DFT results

Se1 Si1 Zr1 (P4/nmm) by r2SCAN → resistivity at 300 K of a square wire 8 nm wide in r2SCAN 95.9 μΩ cm
Au2 Li2 Na1 Pd1 (P4/mmm) by r2SCAN → resistivity at 300 K of a square wire 8 nm wide in r2SCAN 13.1 μΩ cm
In1 Mg2 Y1 (P4/mmm) by r2SCAN → resistivity at 300 K of a square wire 8 nm wide in r2SCAN 28.2 μΩ cm
LiNiZn2 (Fm-3m) by r2SCAN → resistivity at 300 K of a square wire 8 nm wide in r2SCAN 15.2 μΩ cm
NaCl-type YSe by r2SCAN → resistivity at 300 K of a square wire 8 nm wide in r2SCAN 47.5 μΩ cm
Cu1 La1 Zn4 (P-6m2) by r2SCAN → resistivity at 300 K of a square wire 8 nm wide in r2SCAN 28.9 μΩ cm